Simulation summary

rhombohedral Ba$_6$Tc$_2$N$_6$O (R-3) by DFT-HSE06 -> E$_{form}$ -0.90 eV per atom
Ti3ZnN2 (P63/mmc) by DFT-r2SCAN -> E$_{form}$ -1.43 eV per atom